According to DFT-LDA, a neutral In vacancy in InAl3As2Sb2 (space group Cmm2) (32-atom cell) has a calculated E$_{gap}$ (HOMO-LUMO) of 0.000 eV.
At the HSE level, a lutetium dopant on a chromium site (Lu$_\text{Cr}$) in C11b Cr$_{2}$Al (space group I4/mmm) (substitution level 1/18) shows a substitution energy E$_{sub}$ of 1.98 eV.